{"compound": "MoW2Te6", "system": "sheet", "method": "PBEsol", "remark": "doubtful: the cell and its end members may not have kept one structure", "E_mix (reference: MoTe2 and WTe2 sheets of the same type) [meV atom⁻¹]": -0.967}